optB88-vdW//r2SCAN+rVV10 run on amorphous HfO2 with 6.7 OH per nm², reaction O-[C3H9Si]* + HfCp2Me2 → O-Hf(C5H5)2Me* + [C3H9Si]Me (HfCp2Me2 = bis(cyclopentadienyl)dimethylhafnium) at a full inhibitor layer of (dimethylamino)trimethylsilane (bound by SiMe3(NMe2) + H* → SiC3H9* + C2H7N; 2.5 per nm²), less one molecule per cell,, 1.19 nm² cell (remark: not checked against measurements; one patch of a glass that a learned potential made) finished: reaction energy (from the separated reactants to the adsorbed products) = -0.07 eV, reaction energy (from the separated reactants to the separated products) = -1.05 eV
HSE06 on r2SCAN geometries run on InGaZnO4 in a low-density amorphous state at 5.24 g/cm³, In atom (with a share of the trapped electrons; neighbours O at 2.10, 2.25, 2.26 and 2.30 Å; nearest metal In at 2.74 Å; 1.98 Å from the defect) at an O vacancy holding one H (charge -1; as H on metal; the missing O was bonded to 2 In and 1 Ga; nearest metals In at 1.6 Å, In at 2.0 Å, In at 2.9 Å, In at 3.5 Å and Ga at 3.5 Å) (remark: such values missed their lab check, which had only other elements; a learned potential made the glass; metals trap two of the electrons, and in HSE06 such forms are almost never as stable as charge +1) finished: quadrupole coupling C_Q of ¹¹⁵In = -401 MHz, field-gradient asymmetry η = 0.33
harmonic transition-state theory on optB88-vdW//rev-vdW-DF2 run on the reaction Mo(NH3)(CO)3* → Mo(CO)3* + NH3* on Mo/N-terminated β-Mo2N(001) (remark: the same calculation in rev-vdW-DF2 missed its lab check on barriers; the program warned about an electronic state) finished: log10 of the backward rate constant in s⁻¹ (300 °C, per site at unit coverages) = 8.3
PBEsol ΔSCF on r2SCAN geometries run on 4H-silicon carbide (space group P63mc), oxygen interstitial defect neighboring nitrogen incorporated on the carbon sublattice (O_i–N_C), 4H polytype, charge -1, on the C site with 4 Si at 1.89 Å, atom: O with 3 Si at 1.69 to 1.77 Å, part of the defect (remark: such values missed their lab check) finished: core-level O 1s binding-energy shift (relative to O on C's site at charge +2) = -4.13 eV
rev-vdW-DF2 run on adsorbed O atom on O-precovered Rh(111), precoverage 5.1 × 10¹⁴ cm⁻², 1.57 nm² cell finished: shortest bond from adsorbate O to surface Rh = 1.97 Å
r2SCAN+rVV10 run on glassy SiO_x at x = 1.75 (Si40O70 structural model), reaction Si-O + HF → Si-F + H-O of one molecule with one Si-O bond, at one 1.63 Å bond picked for a low product, with the attacked Si bonded to 4 O, and the leaving O to 2 Si at an angle of 139° to the bond (remark: this method missed its lab check on reaction energies; the glass is a bond-switching model) finished: free energy of reaction (each gas at 1 bar, 25 °C) = -0.53 eV, free energy of reaction (each gas at 1 bar, 400 °C) = 0.01 eV, free energy of reaction (each gas at 1 bar, 900 °C) = 0.69 eV
PBE0-D3(BJ)/SMD//B3LYP-D4 run on aqueous cleavage of the Sb-O bond of Sb(OH)2-OSb(OH)2 (a cluster model of the native oxide of a III-V compound of Sb) by water, 3 further explicit waters, in pure water, associative path (remark: this method missed its lab check) finished: Gibbs energy of the reactant complex relative to the separated reactants (25 °C) = 9.3 kJ/mol, Gibbs energy of the first transition state relative to the separated reactants (Sb-O forms, 25 °C) = 17.1 kJ/mol, Gibbs energy of the first intermediate relative to the separated reactants (adduct, 25 °C) = 12.2 kJ/mol, Gibbs energy of the second intermediate relative to the separated reactants (adduct, 25 °C) = 59.6 kJ/mol, Gibbs energy of the third transition state relative to the separated reactants (2 H transfers, 25 °C) = 62.6 kJ/mol, Gibbs energy of the third intermediate relative to the separated reactants (adduct, 25 °C) = 20.3 kJ/mol
ωB97M-V without VV10//ωB97X-D3(BJ) run on gaseous SiF3(acac), name: (acetylacetonato)trifluorosilane (remark: not checked against measurements) finished: mean static electronic polarizability = 13.6 Å³
DFT-PBEsol run on amorphous SiO2 with 4.1 OH per nm², band of the Si-O stretch of OH bonded to Si (mixed with the motion of the slab's own bonds; 4 modes per cell) at the reacting site before the step O-H* + SiMe2(NMe2)2 → O-SiMe(NMe2)2* + CH4, 1.5 nm² cell (remark: one small patch, and a learned potential made the glass) finished: mean length of the stretching bonds = 1.630 Å
BEEF-vdW on rescaled rev-vdW-DF2 geometries run on single Sb-for-Pt substitution 1.0 Å under the terminating Si plane of PtSi(011), axes b < a < c, Sb relaxes off the site (remark: the same calculation in rev-vdW-DF2 missed its lab check on pure metals) finished: substitution energy (Sb taken from gaseous SbH3 minus 3/2 H2, Pt returned to solid Pt) = -0.07 eV
r2SCAN+rVV10//rev-vdW-DF2 run on CH3CH(CH3)NCCH2* on Si-terminated CoSi2(111) (remark: the same calculation in rev-vdW-DF2 missed its lab check on binding energies) finished: harmonic free energy of adsorption at 10 Pa (200 °C) = -1.31 eV, harmonic free energy of adsorption at 10 Pa (300 °C) = -1.00 eV, harmonic free energy of adsorption at 10 Pa (400 °C) = -0.70 eV
r2SCAN + T-matrix and Boltzmann transport run on rutile tin dioxide (space group P42/mnm), yttrium incorporated on the tin sublattice (Y_Sn), charge -1, no free-carrier scattering, 1e20 defects/cm³, averaged over directions (remark: this method missed its lab check on dopants that give free carriers; the defect's scattering is probably a little low) finished: lattice thermal conductivity at 200 K = 62.8 W/(m K), lattice thermal conductivity at 400 K = 29.3 W/(m K), lattice thermal conductivity at 600 K = 19.1 W/(m K)
scalar-relativistic r2SCAN run on isolated neutral Ga–Ir diatomic system, lowest electronic state found, the interaction energy over the bare nuclei's repulsion (remark: not checked against measurements; lacks spin-orbit coupling, which matters here) finished: screening function (1 Å apart) = 0.00513, screening function (1.1 Å apart) = 0.00352, screening function (1.2 Å apart) = 0.00240, screening function (1.3 Å apart) = 0.00161, screening function (1.4 Å apart) = 0.00105, screening function (1.5 Å apart) = 0.000655
r2SCAN+SOC + Boltzmann transport with a constant relaxation time run on Y2CuGe6 (space group Amm2), r2SCAN structure, axes b < a < c (remark: the same calculation in r2SCAN missed its lab check on Hall coefficients for a constant mean free path) finished: ordinary weak-field Hall coefficient at 295 K (negative if electron-like) (field along a) = 2.88 ×10⁻¹⁰ m³/C, ordinary weak-field Hall coefficient at 295 K (negative if electron-like) (field along b) = 8.79 ×10⁻¹⁰ m³/C, ordinary weak-field Hall coefficient at 295 K (negative if electron-like) (field along c) = 1.79 ×10⁻¹⁰ m³/C, ordinary weak-field Hall coefficient at 295 K (negative if electron-like) (averaged over directions) = 4.49 ×10⁻¹⁰ m³/C
HSE06 + transition-state theory with a kT/h prefactor run on O vacancy in the vicinity of the a-InGa3Zn2O8/a-Al2O3 interface, 1.1 Å into the amorphous InGa3Zn2O8 from interface 1, total charge +2, reaction: H in the O vacancy + H on a nearby anion → the vacancy + H2 (remark: one path at one site in one model; not checked against measurements) finished: log10 of the zero-point-corrected reverse rate per second (at 125 °C) = 4.8, log10 of the zero-point-corrected reverse rate per second (at 400 °C) = 8.3
HISS run on vacant Si site near the interface between a SiO2 overlayer and Si0.75Ge0.25(001) constrained to the in-plane lattice of Si, 4.8 Å into the Si0.75Ge0.25 from interface 2, at a site bonded to 1 Ge + 3 Si (remark: one site in one model; a nearby site is lower; a lower state of another sort isn't counted; the same calculation in HSE06 missed its lab check) finished: effective correlation energy U (charge 0) = 0.58 eV
HSE06 ΔSCF on r2SCAN geometries run on In-Ga-Zn oxide (amorphous, 2:1:1 metal atomic ratio), In atom (neighbours O at 2.05, 2.11, 2.16, 2.17 and 2.18 Å; nearest metal Zn at 3.06 Å; 2.52 Å from the defect) at interstitial H (charge +1; as a hydroxyl; nearest metals In at 2.5 Å, Ga at 2.7 Å, In at 2.7 Å, In at 2.8 Å and In at 3.1 Å) (remark: not checked against measurements; a learned potential made the glass; without the cell's charged background, about 0.2 eV higher per unit of positive charge) finished: core-level In 3d binding-energy shift (relative to its element's mean in the defect-free film) = 0.59 eV
r2SCAN+rVV10 run on a free-standing (001) film of 12 cation layers cut from polar orthorhombic (Pca21) Hf0.5Zr0.5O2, polar axis c, Hf and Zr in alternate planes, 1×2 cell, with 1 × (O²⁻ added on the positive face and O²⁻ taken off on the negative face) per 53 Å² cell (remark: not checked against measurements) finished: mean bond length of O bound to 2 cations (at the polarization's negative face) = 1.97 Å, mean Bader charge of O bound to 2 cations (at the polarization's negative face) = -1.23 e, mean bond length of O bound to 3 cations (at the polarization's negative face) = 2.15 Å, mean Bader charge of O bound to 3 cations (at the polarization's negative face) = -1.35 e
ωB97M-V//ωB97X-D3(BJ) run on vapor-phase ligand metathesis of BCl3 with Si2H6 giving BHCl2 and SiH3SiH2Cl (remark: not checked against measurements) finished: reaction enthalpy at 298 K = -12.2 kJ/mol, Gibbs energy of reaction at 100 °C and 1 bar = -21.7 kJ/mol, Gibbs energy of reaction at 200 °C and 1 bar = -23.9 kJ/mol, Gibbs energy of reaction at 300 °C and 1 bar = -26.1 kJ/mol, Gibbs energy of reaction at 400 °C and 1 bar = -28.2 kJ/mol
a mean-field microkinetic model on r2SCAN+rVV10//rev-vdW-DF2 (worse than guessing on published processes) run on thermal atomic layer deposition of Ir on Ir(111) from Ir(CH2CHCH2)3 and (CH3)3CNH2, with Ir(CH2CHCH2)3 dosed first, doses: 10 Pa for 2 s then 100 Pa for 10 s, with 5 s purges (remark: this model missed its lab check; the precursor already loosens a ligand as it lands; the model has no sink for the precursor's carbon, so any that stays limits growth; no growth of Ir, with solid C favoured; that may be false, as this functional puts deposition too far uphill; not yet steady) finished: net Ir growth per cycle (100 °C) = 0.00 atoms/nm², net Ir growth per cycle (300 °C) = 0.094 atoms/nm²
DFT-HSE06 run on wurtzite Al0.75Sc0.25N with Si on 4.17% of the cation sites and C on 4.17% of the anion sites, stress-free, one quasi-random Al34Sc12Si2C2N46 cell, single domain (remark: not checked against measurements) finished: piezoelectric constant e33 = 2.43 C/m², piezoelectric constant e31 = -0.73 C/m², piezoelectric constant e15 = -0.25 C/m², piezoelectric constant e31,f of a clamped film = -2.05 C/m²
RPBE//r2SCAN+rVV10 run on otherwise H-covered Si(001)-(2×1) with an in-plane strain of +1.5%, reaction Cl* + H* → HCl(g) (recombinative desorption) with one atom from each of two neighbouring top atoms that aren't dimerised (SiH-Cl and SiH-H), 2.44 nm² cell (remark: r2SCAN+rVV10 missed its lab check on barriers; a lower path may exist) finished: activation barrier = 2.04 eV, reverse barrier (from the adsorbed products) = 1.49 eV
ωB97X-D3(BJ) run on gaseous YCl2(SMe), name: dichloro(methanethiolato)yttrium finished: shortest Y-Cl distance (center to ligand) = 2.436 Å, longest Y-Cl distance (center to ligand) = 2.457 Å, Y-S distance = 2.497 Å, Cl-Y-Cl angle = 121 degrees, smallest Cl-Y-S angle = 117 degrees, largest Cl-Y-S angle = 122 degrees
r2SCAN+SOC run on LaAl2Ge2 (space group P-3m1), r2SCAN structure finished: ballistic conductance per area (across the (0001) plane) = 0.177 ×10¹⁵ S/m², ballistic conductance per area (across the (10-10) plane) = 0.493 ×10¹⁵ S/m², ballistic conductance per area (across the (11-20) plane) = 0.495 ×10¹⁵ S/m², ballistic conductance per area (across the (10-11) plane) = 0.443 ×10¹⁵ S/m²
scalar-relativistic r2SCAN run on isolated neutral He–Ni diatomic system, lowest electronic state found, relative to the separate atoms (remark: not checked against measurements) finished: interaction energy (0.6 Å apart) = 66.06 eV, interaction energy (0.7 Å apart) = 38.27 eV, interaction energy (0.8 Å apart) = 22.19 eV, interaction energy (0.9 Å apart) = 12.76 eV, interaction energy (1 Å apart) = 7.310 eV, interaction energy (1.1 Å apart) = 4.246 eV
DFT-PBEsol run on Pd_2 on clean Ti-terminated TiN(111), lowest flat-lying form (remark: includes a change of the slab's own moment; the slab's magnetism may be an artefact) finished: shortest Pd-Pd distance within the cluster = 2.88 Å, shortest distance to a surface Ti atom = 2.51 Å, net Bader charge on the cluster = -1.78 e, net Hirshfeld spin moment on the cluster = 0.0 μB, adhesion energy against the free cluster frozen in this shape (positive if bound) = 9.17 eV
transition-state theory on optB88-vdW//r2SCAN+rVV10 (no better than guessing on published processes) run on TiN(111), with a full layer of O in the places of the next N, and H on one O in three versus amorphous SiO2 with 4.1 OH per nm², initial uptake of dicarbonyl(methylcyclopentadienyl)(nitrosyl)molybdenum with no inhibitor, precursor at 10 Pa (remark: r2SCAN+rVV10 missed its lab check on sticking probabilities; first steps on ideal surfaces, not a film's selectivity; one patch of a glass that a learned potential made; the limits are for a further step that takes 1 s or no time; the slab has a lower form; this approach missed its lab check on selectivity; uptake on oxidised TiN may be too low) finished: lower limit of log10 of the uptake rate on oxidised TiN over that on SiO2 (150 °C) = -10.8, upper limit of log10 of the uptake rate on oxidised TiN over that on SiO2 (150 °C) = 0.3
optB86b-vdW run on 4-layer stack of InSe in AbbA BccB CaaC AccA stacking, sites lettered from the bottom, anions in capitals (remark: not checked against measurements) finished: lattice constant (fixed at the lone layer's) = 4.022 Å, interlayer binding energy (per interface) = 18.72 meV/Å², electrostatic potential step (vacuum above minus below) = -16.6 mV, out-of-plane 2D polarization (positive upward) = -0.147 pC/m
ωB97M-V/C-PCM//B3LYP-D4 run on OH⁻-mediated Ga–As bond scission in the GaAs model cluster Ga(OH)2(H2O)-AsH2 in water, 3 further explicit waters, etchant at 1 mol/L, hydrolysis (remark: this method missed its lab check; includes the metal's uptake of water; the metal may hold too few waters) finished: Gibbs energy of the reactant complex relative to the separated reactants (25 °C) = -67.4 kJ/mol, Gibbs energy of the first transition state relative to the separated reactants (Ga-O forms and Ga-As breaks, 25 °C) = 11.3 kJ/mol, Gibbs energy of the intermediate relative to the separated reactants (with the bond broken and no new group other than water on the metal, 25 °C) = 1.5 kJ/mol, Gibbs energy of the second transition state relative to the separated reactants (H transfer, 25 °C) = 2.3 kJ/mol, Gibbs energy of the product complex relative to the separated reactants (25 °C) = -54.0 kJ/mol
DFT-r2SCAN run on molecular N2 interstitial defect in amorphous GaZnO (Ga/Zn = 1/5), charge 0, as an N2 molecule, with N bonded to no metal, and N bonded to Zn at 2.45 Å (remark: a learned potential made the glass) finished: N-N bond length = 1.094 Å, highest harmonic wavenumber of the defect's atoms, with the host held = 2383 cm-1, mean Bader charge of that N = -0.03 e
BEEF-vdW on rescaled rev-vdW-DF2 geometries run on In_Al defect in the topmost plane of the Al-terminated (110) surface of Al3Ti (remark: the same calculation in rev-vdW-DF2 missed its lab check on pure metals) finished: substitution energy (In taken from gaseous InH3 minus 3/2 H2, Al returned to solid Al) = -2.00 eV, segregation energy (from the like site 5.4 Å deep, negative if this site is favored) = -0.93 eV
RPBE run on ScAl (space group Pm-3m), Sc-Al divacancy (remark: not checked against measurements) finished: binding energy (positive if they attract) (Al vacancy and Sc vacancy) = -0.05 eV